| formula | space group | system | theory | remark | result | observed |
|---|---|---|---|---|---|---|
| trigonal In$_4$Se$_3$S | P3m1 | - | SevenNet-0+D3(BJ) (machine-learned potential) | - | elastic stiffness constant C$_{44}$ 6.49 GPa | - |
| matlockite (PbFCl) | - | under 1 GPa | DFT-r2SCAN | - | length of lattice vector a 4.089 Å; c-axis length 7.191 Å; crystal density 7.228 g/cc; mean nearest-neighbour (NN) spacing 2.708 Å; minimum first-shell coordination distance d$_{min}$ of Pb 2.526 Å; d$_{max}$ from Pb to its first coordination shell 2.526 Å | PbFCl (matlockite, P4/nmm) at ambient pressure: a = 4.106, c = 7.23 Å (299 K, X-ray diffraction), density = 7.111 g/cm³ (calculated from cell, X-ray) |
| orthorhombic HfSi$_3$O$_8$ | C222 | - | DFT-r2SCAN | - | m$_e$* 1.92 mₑ | - |
| rhombohedral SnGeS$_2$ | R-3m | - | DFT-PBEsol | doubtful: it includes the strain energy of another functional's geometry | enthalpy of formation -0.3 eV/atom | - |
| orthorhombic tin germanide (SnGe$_5$) | Imm2 | (100) biaxial strain, ε = +1.6% | MACE-MPA-0 (machine-learned potential) | - | E$_{strain}$ 4.705 meV/atom; mean in-plane normal stress in the tension-positive convention 1.825 GPa | - |
| orthorhombic tantalum vanadium oxide (TaVO$_4$) | Cmmm | (001) biaxial strain, ε = -0.8% | MACE-MPA-0 (machine-learned potential) | - | E$_{strain}$ 1.291 meV/atom; mean in-plane normal stress in the tension-positive convention -2.276 GPa | - |
| CdCl$_2$ (cadmium(II) chloride) | - | two-dimensional crystal | WC | - | VBM depth below vacuum 8.0 eV | - |
| hexagonal lead antimonide (PbSb) | P-6m2 | - | DFT-PBEsol | - | crystal density 9.776 g/cc; mean nearest-neighbour (NN) spacing 3.335 Å; length of lattice vector a 3.335 Å; c-axis length 5.801 Å; average nearest-neighbor distance at the 12-coordinate Sb site 3.408 Å | - |